{"formula": "Ti₄Ni₇Ge₆", "sg": "Im3̄m", "case": "Ni-site Zn (Zn_Ni) (6-fold site), 1-in-14 replacement", "xc": "vdW-DF3-opt1", "DOS within ~0.4 eV of EF [states/eV per atom]": 0.873}